[HSEsol] (010) K2CdSbH surface [P21/m], 4.8 Å film: calculated smallest direct gap = 2.155 eV